Computed values

DFT-PBEsol predicts that CaZrPd4Bi2 in No. 166 (P = 2 GPa) has a density of states within about 0.2 eV of the Fermi level of 0.258 states/eV per atom.

PET-OMat-S (machine-learned potential) gives W2GeSi3 in No. 10 (shear strain of +3.38% between the [001] and [010] directions) an energy relative to the unstrained cell of 5.706 meV/atom and a shear stress of 3.846 GPa.

DFT-r2SCAN gives Bi2Cr2Al2O9 in No. 55 a magnetic moment of 0.00 μB per atom.

MACE-MPA-0 (machine-learned potential) gives LiMnF3 in R-3c (remark: not the ground state) an energy relative to the Pccn structure of 10.07 meV/atom.

DFT-PBEsol predicts that a sheet of PdPtSe2S2 (+1.5% uniaxial strain along a shortest lattice vector) has a transverse strain in the plane of -0.057 %.

DFT-r2SCAN predicts that LaGaO3 in No. 74 (remark: doubtful: it includes the strain energy of another functional's geometry) has an energy relative to the R-3c structure of 0.18 meV/atom.

SCAN predicts that CoAgBi4 in P21/c has a density of states within about 0.4 eV of the Fermi level of 0.603 states/eV per atom.

WC gives HfZr4N5 in No. 166 (+3% [0001] uniaxial strain) a density of states within about 0.2 eV of the Fermi level of 0.339 states/eV per atom.

DFT-PBEsol gives TaWReP3 in Cm a formation energy of -0.57 eV per atom.

DFT-PBE predicts that ScGaN2 in No. 166 (at the lattice parameters of ScInN2) has a calculated smallest direct gap of 1.578 eV.

GFN1-xTB (tight binding) predicts that Si5C3Ge2 in No. 44 (remark: doubtful: it relaxed to a cell whose proportions differ from the given one's by over 8%) has a density of states within about 0.2 eV of the Fermi level of 0.250 states/eV per atom.

PET-OMAD-S (machine-learned potential) gives Al2AsSb in P3m1 (-2% biaxial strain in the (0001) plane) a volume of 25.1 Å³ per atom.

PBEsol+D3(BJ) gives NaSb in P63/mmc (started as NiAs type) (remark: doubtful: it includes the strain energy of another functional's geometry) a formation energy of 0.21 eV per atom. As measured, NaSb (monoclinic, P21/c) has a formation enthalpy of -15.8 kcal/mol (298 K).

DFT-PBEsol gives ZnCo in No. 221 a calculated band gap of 0.00 eV.

PET-OMat-S (machine-learned potential) predicts that TaVC2 in No. 123 (remark: without LO-TO splitting) has a highest zone-center phonon of 674 cm⁻¹.

rev-vdW-DF2 predicts that SnHgS2 in No. 187 (remark: doubtful: the gap is so narrow that the bands may be crossed or inverted) has a calculated band gap of 0.10 eV.

rev-vdW-DF2 gives SnGe3Se3Te in No. 6 (shear strain of +3.6% between the [100] and [010] directions) an energy relative to the unstrained cell of 4.268 meV/atom and a shear stress of 1.472 GPa.

PBE+D3(BJ) predicts that WMoS3Te in No. 156 ((0001)-plane biaxial strain: +1.5%) (remark: doubtful: the gap is so narrow that the bands may be inverted) has an electron effective mass of 0.41 electron masses.

DFT-r2SCAN predicts that a two-dimensional crystal of VW2S3Se3 has a largest spin moment on one atom of 0.702 μB.

RPBE gives WPt3 in No. 139 ((001)-plane biaxial strain: -2.25%) a lowest optical phonon at the zone centre (negative if imaginary) of 102.5 cm⁻¹.

DFT-PBE predicts that SnGeSb4Se8 in No. 8 (+1.5% [100] uniaxial strain) has an energy relative to the unstrained cell of 0.511 meV/atom and a uniaxial stress, positive in tension of 0.376 GPa.

PET-OMat-S (machine-learned potential) gives Au3Cu5Sn8 in Pm (+3% uniaxial strain along [001]) an energy relative to the unstrained cell of 4.688 meV/atom and a uniaxial stress, positive in tension of 2.263 GPa.

SevenNet-0 (machine-learned potential) gives BaPbS2 in No. 166 an elastic constant C44 of 28.87 GPa, a Poisson's ratio (Hill average) of 0.302, a longitudinal speed of sound in a polycrystal of 3.682 km/s, a transverse speed of sound in a polycrystal of 1.960 km/s and an elastic Debye temperature of 209.1 K.

DFT-PBE predicts that TiSiC2 in No. 156 (+4.5% [1-100] uniaxial strain) has an energy relative to the unstrained cell of 19.67 meV/atom and a uniaxial stress, positive in tension of 12.01 GPa.